formula; space group; system; functional; resistivity due to electron-phonon scattering at 300 K [μΩ·cm]; electron λ_mfp (300 K, r2SCAN, any SOC correction applied) [nm]
PdBe₄B; R3m, no. 160; spin-orbit: if heavy; phonons alone in r²SCAN, at 300 K; 19.01; 7.6